Computed values

| crystal | symmetry | system | observed | theory | result |
|---|---|---|---|---|---|
| Ti2MgO4 | P41212, no. 92 | double counting: fixed, bands: r2scan, kelvin: 600 | - | r2SCAN+DMFT at 600 K with a fixed double counting | smaller of the magnetic-ion shares of the valence and conduction band edge states in DMFT, taken as 0 when no gap exists or a wide band sets it 0.00 % |
| Rb2WS4 | Pnma | - | - | r2SCAN+rVV10 | magnetic moment 0.0 μB per atom |
| alpha-PbO2-type MnF2 | - | - | MnF2 (rutile, P42/mnm): ordered moment = 5 μB (for Mn) | r2SCAN+U | largest atom-resolved magnetic moment 4.23 μB; μ_0M_s 0.00 T; energy of the lowest non-ferromagnetic order relative to the ferromagnetic state -18 meV per magnetic atom |
| InP | - | - | band gap = 1.34 eV (zinc blende, 300 K) | G₀W₀@HSE06 | lowest direct QP gap from one-shot GW starting from HSE06 1.59 eV; E_g^dir − E_g (HSE06+G0W0) 0.00 eV |